Simulation summary

monoclinic SnGeZrF₈ (Cm, #8) was studied in rev-vdW-DF2, where its average Ge nearest-neighbor distance equals 1.885 Å and its average Sn nearest-neighbor distance equals 2.235 Å. Within r²SCAN, orthorhombic SnSi₂Ge₃C₂ (Pmm2, #25) is found to have an average Ge nearest-neighbor distance of 2.280 Å. monoclinic Ca₂Rh₂SiGeN₂ (P2₁/m, #11) was studied in r²SCAN, where its average Ge nearest-neighbor distance equals 1.791 Å.